optB86b-vdW predicts that monoclinic Pt$_2$AgAuGa$_4$ (Pm) (remark: doubtful: it includes the strain energy of another functional's geometry) has a formation energy referenced to the Pmc21 phases of PtAuGa$_2$ and PtAgGa$_2$ of -3.148 meV/atom.